Crystal  Space group  Method  Remark  Energy of mixing from YN and YAs in the Fm-3m structure [meV/atom]
AsNY₂  No. 123  DFT (LDA)  doubtful: the cell and its end members may not have kept one structure  461.4